Compound; Space group; Functional; Remark; ω_max(Γ) [cm-1]
Ga5AlAs5Bi; #156; GGA-PBEsol; without LO-TO splitting; 355